DFT results

At the harmonic transition-state theory on rev-vdW-DF2 level, the reaction Hf(MeCp)2N* + H* → Hf(MeCp)N* + MeCpH* on Hf/N-terminated HfN(100) (MeCpH: 1-methylcyclopentadiene) (remark: this method missed its lab check on barriers; the saddle is only one stage's, and another may be higher; the barrier may be far too high, as the path may not begin at the reactant's lowest pose; DFT didn't follow the whole path) shows a log10 of the backward rate constant in s⁻¹ (300 °C, per site at unit coverages) of 4.4.
At the harmonic transition-state theory on RPBE//rev-vdW-DF2 level, the reaction MoCpCl2* → MoCpCl* + Cl* on Mo(110) (remark: an adsorbate's ring lies on the surface, and has nearly left its metal; the saddle has no imaginary mode on a rigid slab; the saddle is mainly another motion than the bond's breaking) shows a log10 of the backward rate constant in s⁻¹ (300 °C, per site at unit coverages) of 5.9.
According to harmonic transition-state theory on RPBE//rev-vdW-DF2, cleavage of Al(CH3)3I* into Al(CH3)3* + I* on a D0₂₃ ZrAl3(110) slab terminated by Al (remark: only an estimate, as no saddle converged) has a log10 of the backward rate constant in s⁻¹ (300 °C, per site at unit coverages) of 10.0.
According to harmonic transition-state theory on rev-vdW-DF2, the surface reaction RuCl2(CO)3(ads) + Si(CH3)3(ads) → RuCl(CO)3(ads) + SiCl(CH3)3(ads) on Ru(0001) (remark: this method missed its lab check on barriers; a ligand is bound by another atom than usual; an earlier saddle may be higher) has a log10 of the backward rate constant in s⁻¹ (300 °C, per site at unit coverages) of 2.5.
According to harmonic transition-state theory on rev-vdW-DF2, the reaction Ni(CH3CH(CH2)CH3)(tmeda)Cl* → Ni(CH3C(CH2)CH3)(tmeda)Cl* + H* on Al-terminated Ni2Al3(10-11) (tmeda: tetramethylethylenediamine) (remark: this method missed its lab check on barriers; a pose with a barely broken bond is lower; further bonds break past the saddle) has a log10 of the backward rate constant in s⁻¹ (300 °C, per site at unit coverages) of 4.9.
At the harmonic transition-state theory on r2SCAN+rVV10//rev-vdW-DF2 level, the elementary step SiH3Cl* → SiH3* + Cl* on TaSi2(10-12) (Si termination) with CH3 pre-adsorbed at 7.9 per nm² (slab area 1.53 × 10⁻¹⁴ cm² per cell) (remark: the same calculation in rev-vdW-DF2 missed its lab check on clean surfaces' barriers; the surface itself rearranges; the layer has a lower arrangement that the search missed; the barrier may be far too high, as the path may not begin at the reactant's lowest pose; the saddle has no imaginary mode on a rigid slab; further bonds break past the saddle) shows a log10 of the backward rate constant in s⁻¹ (300 °C, per site at unit coverages) of -4.3.
At the harmonic transition-state theory on RPBE//rev-vdW-DF2 level, the reaction Si2H6* + I* → SiH3SiH2* + HI* on Si-terminated Mo5Si3(110) (remark: the path's real top is probably higher; only an estimate, as no saddle converged; a reactant or product has no intact minimum) shows a log10 of the backward rate constant in s⁻¹ (300 °C, per site at unit coverages) of 13.1.
According to harmonic transition-state theory on RPBE//rev-vdW-DF2, the reaction C2H6* → C2H5* + H* on Al/Ru-terminated RuAl(110) has a log10 of the backward rate constant in s⁻¹ (300 °C, per site at unit coverages) of 8.9 and a log10 of the reaction probability per collision from the gas (300 °C) of -9.3.
According to harmonic transition-state theory on RPBE//rev-vdW-DF2, the surface step AlH(CH3)2(ads) → AlH(CH3)(ads) + CH3(ads) on Al/Ir-terminated IrAl(110) with a preadsorbed CH3 coverage of 7.8 nm⁻² (slab area 1.02 × 10⁻¹⁴ cm² per cell) (remark: the surface itself rearranges; the layer rearranges into a higher form than its reference, and a lower one may exist; the saddle has no imaginary mode on a rigid slab) has a log10 of the backward rate constant in s⁻¹ (300 °C, per site at unit coverages) of 1.5.
According to harmonic transition-state theory on RPBE//rev-vdW-DF2, the elementary step SiH4* → SiH3* + H* on the Si termination of tetragonal MoSi2(112) at 16.9 nm⁻² F precoverage (slab area 1.24 × 10⁻¹⁴ cm² per cell) (remark: the surface itself rearranges; the layer rearranges into a higher form than its reference, and a lower one may exist; the layer has a lower arrangement that the search missed; may include a further rebuilding of the surface) has a log10 of the backward rate constant in s⁻¹ (300 °C, per site at unit coverages) of 1.7.
At the harmonic transition-state theory on rev-vdW-DF2 level, the reaction NiCl2* → NiCl* + Cl* on Al/Ni-terminated NiAl(110) precovered with 12.8 H per nm² (0.94 nm² cell) (remark: this method missed its lab check on clean surfaces' barriers; the barrier may be too high, as the path starts above the reactants' lowest state; the saddle has no imaginary mode on a rigid slab; the layer rearranges into a higher form than its reference, and a lower one may exist) shows a log10 of the backward rate constant in s⁻¹ (300 °C, per site at unit coverages) of 7.6 and a log10 of the reaction probability per collision from the gas (300 °C, if the layer doesn't block it) of 0.0.
According to harmonic transition-state theory on r2SCAN+rVV10//rev-vdW-DF2, the dissociation of adsorbed H2 into 2 adsorbed H on Al-terminated Al3Ta(110) precovered with I at 6.5 atoms/nm² (slab area 1.4 × 10⁻¹⁴ cm² per cell) (remark: the same calculation in rev-vdW-DF2 missed its lab check on clean surfaces' barriers; the surface itself rearranges; the layer rearranges into a lower form than its reference; the layer has a lower arrangement that the search missed; the layer rearranges into a higher form than its reference, and a lower one may exist; the saddle is mainly another motion than the bond's breaking) has a log10 of the backward rate constant in s⁻¹ (300 °C, per site at unit coverages) of 1.7.
According to harmonic transition-state theory on rev-vdW-DF2, H2O(ads) → OH(ads) + H(ads) on Rh(211) with 1.7 nm⁻² of preadsorbed hexafluoroacetylacetonate (1.78 nm² cell, hfac: hexafluoroacetylacetonate) (remark: this method missed its lab check on clean surfaces' barriers; the layer has a lower arrangement that the search missed; counts from the reactant's rearranged layer; the search may have missed a lower arrangement of the layer) has a log10 of the backward rate constant in s⁻¹ (300 °C, per site at unit coverages) of 3.2.
At the harmonic transition-state theory on optB88-vdW//rev-vdW-DF2 level, the Si2H6* → 2 SiH3* step on the Si-terminated Mo3Si(110) surface at a precoverage of 3.0 CO per nm² (slab area 1.35 × 10⁻¹⁴ cm² per cell) (remark: the same calculation in rev-vdW-DF2 missed its lab check on clean surfaces' barriers) shows a log10 of the backward rate constant in s⁻¹ (300 °C, per site at unit coverages) of 6.6 and a log10 of the reaction probability per collision from the gas (300 °C, if the layer doesn't block it) of 0.0.
At the harmonic transition-state theory on RPBE//rev-vdW-DF2 level, the reaction N2O* → N2* + O* on Ir(111) precovered with 3.1 acac per nm² (1.61 nm² cell, acac: acetylacetonate) (remark: the layer rearranges into a lower form than its reference; the layer has a lower arrangement that the search missed; the search may have missed a lower arrangement of the layer) shows a log10 of the backward rate constant in s⁻¹ (300 °C, per site at unit coverages) of -0.7.
According to harmonic transition-state theory on RPBE//rev-vdW-DF2, the elementary step SiH3Cl* → SiH2Cl* + H* on the Co/Si-terminated CoSi(100) surface precovered by 2.6 acac nm⁻² (1.56 nm² cell, acac: acetylacetonate) (remark: the barrier may be too high, as the path starts above the reactants' lowest state) has a log10 of the backward rate constant in s⁻¹ (300 °C, per site at unit coverages) of 5.0 and a log10 of the reaction probability per collision from the gas (300 °C, if the layer doesn't block it) of -11.6.
According to harmonic transition-state theory on RPBE//rev-vdW-DF2, the elementary step *SiFI3 → *SiFI2 + *I on the Si/Ti-terminated (131) facet of TiSi2 (C54 structure, a < b < c) (remark: it probably has a faster way to split; no saddle, as the path falls straight to the products) has a log10 of the backward rate constant in s⁻¹ (300 °C, per site at unit coverages) of -0.2 and a log10 of the reaction probability per collision from the gas (300 °C) of 0.0.
According to harmonic transition-state theory on RPBE//rev-vdW-DF2, the reaction CoH(PF3)4* → Co(PF3)4* + H* on Co/Si-terminated CoSi2(110) has a log10 of the backward rate constant in s⁻¹ (300 °C, per site at unit coverages) of 12.1 and a log10 of the reaction probability per collision from the gas (300 °C) of -15.6.
According to harmonic transition-state theory on optB88-vdW//rev-vdW-DF2, the reaction Si2H6* → 2 SiH3* on Si-terminated NbSi2(10-12) precovered with 7.8 CH3O per nm² (1.53 nm² cell) (remark: the same calculation in rev-vdW-DF2 missed its lab check on clean surfaces' barriers; the surface itself rearranges; the layer rearranges into a higher form than its reference, and a lower one may exist; the barrier may be too low, as DFT didn't follow the whole path) has a log10 of the backward rate constant in s⁻¹ (300 °C, per site at unit coverages) of -4.5.
According to harmonic transition-state theory on rev-vdW-DF2, the reaction NH* → H* + N* on Al/Co-terminated CoAl(110) precovered with 6.6 Al(CH3) per nm² (0.91 nm² cell) (remark: this method missed its lab check on clean surfaces' barriers; the barrier may be too high, as the path starts above the reactants' lowest state; the layer rearranges into a higher form than its reference, and a lower one may exist) has a log10 of the backward rate constant in s⁻¹ (300 °C, per site at unit coverages) of 0.2.
According to harmonic transition-state theory on RPBE//rev-vdW-DF2, the elementary step Al(CH3)3* ⟶ Al(CH3)2* + CH3* on Al3Ti(110) (Al termination) precovered with 3.6 CH3CH(CH3)O/nm² (slab area 1.4 × 10⁻¹⁴ cm² per cell) (remark: the layer rearranges into a higher form than its reference, and a lower one may exist; an adsorbed state may be short-lived; the saddle has no imaginary mode on a rigid slab) has a log10 of the backward rate constant in s⁻¹ (300 °C, per site at unit coverages) of 2.0.
According to harmonic transition-state theory on r2SCAN+rVV10//rev-vdW-DF2, the reaction SiH3Cl* → SiH2Cl* + H* on Si-terminated MnP-type RhSi(011) (axes b < a < c) precovered with 4.4 CH2CHCH2 per nm² (1.58 nm² cell) (remark: the same calculation in rev-vdW-DF2 missed its lab check on clean surfaces' barriers; the layer rearranges into a higher form than its reference, and a lower one may exist; DFT didn't follow the whole path) has a log10 of the backward rate constant in s⁻¹ (300 °C, per site at unit coverages) of -1.2 and a log10 of the reaction probability per collision from the gas (300 °C, if the layer doesn't block it) of -7.4.